According to r2SCAN+rVV10//rev-vdW-DF2, decomposition of adsorbed RhCl(CO)₂ to adsorbed RhCl(CO) and adsorbed CO on Rh(111) with 23.8 preadsorbed B atoms per nm² (lateral cell area: 1.01 nm²) (remark: the same calculation in rev-vdW-DF2 missed its lab check on clean surfaces' barriers; the surface itself rearranges; an adsorbed state may be short-lived; it may split as it lands; the layer has a lower arrangement that the search missed; the barrier may be too high, as the path starts above the reactants' lowest state; the layer rearranges into a lower form than its reference; the slab's lower magnetic state isn't used) has an activation energy from the adsorbed reactant of 0.84 eV.
At the HSE06 at r2SCAN's lattice level, F_{O}–V_{Si} in alpha-quartz silica in P3₂21 (charge -1, C1 symmetry, local vibrational mode: the 2nd highest of 2, mainly a stretch of Si-F, in a phonon gap) (remark: its lab check passed, but had no case like this) shows a harmonic wavenumber of 970 cm-1.
At the transition-state theory on optB88-vdW//r2SCAN+rVV10 level, HfCl4 adsorbed on a full inhibitor layer of methanesulfonic acid (bound by MeSO3H → CH3SO3* + ½ H2; 5.7 per nm²) on clean Ru(0001) (A = 1.57 nm², P = 10 Pa) (remark: not checked against measurements; with estimated vibrations) shows a log10(θ) at adsorption-desorption equilibrium for the intact molecule, 250 °C, reactions ignored of 0.0.
At the transition-state theory on rev-vdW-DF2//r2SCAN+rVV10 (no better than guessing on published processes) level, the initial uptake of MoCl5 after the inhibitor 1-hexyne (100 Pa; a layer with a one-molecule gap in each cell wherever it stays) on W(110) (bare) against a-Si₃N₄ terminated by NH₂ at 4.3 per nm² and NH at 4.3 per nm² (precursor pressure of 10 Pa) (remark: this method missed its lab check on sticking probabilities; first steps on ideal surfaces, not a film's selectivity; one patch of a glass that a learned potential made; the limits are for a further step that takes 1 s or no time; the slab has a lower form; this approach missed its lab check on selectivity; uptake on Si3N4 may be too high; uptake on W(110) is rough) shows a lower bound on log10 of the ratio of uptake rates, W(110) to Si₃N₄, at 250 °C of -10.0, a lower bound on log10 of the ratio of uptake rates, W(110) to Si₃N₄, at 400 °C of -11.3, a lower bound on log10 of the ratio of uptake rates, W(110) to Si₃N₄, at 550 °C of -12.5, an upper bound on log10 of the uptake-rate ratio, W(110) to Si₃N₄, at 250 °C of -1.8, an upper bound on log10 of the uptake-rate ratio, W(110) to Si₃N₄, at 400 °C of -2.0 and an upper bound on log10 of the uptake-rate ratio, W(110) to Si₃N₄, at 550 °C of -1.5.
At the RPBE on rescaled r2SCAN geometries level, a free-standing 3.05 nm thick (001) film of TiAl in P4/mmm (indices of the four-atom cell, 15 atomic layers, both faces Al-terminated) (remark: this method missed its lab check on elements' work functions) shows a WF of 4.01 eV.
At the r2SCAN on r2SCAN+rVV10 geometries level, intact adsorbed MoO2Cl2 on bare GaAs(110) (coverage 0.74 per nm²) shows a vacuum-level shift upon adsorption (vs. the adsorbate-free surface) of 0.39 eV.
At the ωB97X-D3(BJ) level, gaseous MoO(OMe)2⁻ (doublet, anion of: dimethoxooxomolybdenum) shows a zero-point vibrational energy of 2.295 eV.
At the r2SCAN-D4//ωB97X-D3(BJ) level, an intermediate of the gas-phase ligand exchange Cu(P(CH3)3)Cp + AlH3 → CuH(P(CH3)3) + AlH2Cp (spin singlet, original and newly formed bonds coexisting) (remark: not checked against measurements) shows a 298 K enthalpy referenced to the isolated reactants of -112.5 kJ/mol.